Calculated properties

CuPt-ordered In$_{0.5}$Ga$_{0.5}$P, (11$\bar{2}$0) surface, thickness t = 8.0 Å by r2SCAN => mean nearest-neighbour distance 2.386 Å, extent of the slab's atomic coordinates along the surface normal 6.762 Å, separation of the closest pair of atoms 2.320 Å
α-cristobalite SiO$_{2}$, (001) surface, thickness t = 7.0 Å by PBEsol => mean nearest-neighbour distance 1.585 Å, extent of the slab's atomic coordinates along the surface normal 6.108 Å, separation of the closest pair of atoms 1.524 Å
Ge1 Ni1 Pt1 Si1 [#26], (010) surface, thickness t = 11.8 Å by PBEsol => mean nearest-neighbour distance 2.350 Å, extent of the slab's atomic coordinates along the surface normal 10.48 Å, separation of the closest pair of atoms 2.307 Å
Y4CdAs4S [R3m], (11-20) surface, 6.8 Å film by PBE => mean nearest-neighbour distance 2.684 Å, extent of the slab's atomic coordinates along the surface normal 4.841 Å, separation of the closest pair of atoms 2.541 Å